DFT results

Ti5In (Amm2) was studied in DFT-PBEsol (remark: without LO-TO splitting), where its highest optical phonon frequency at Γ equals 257 cm⁻¹.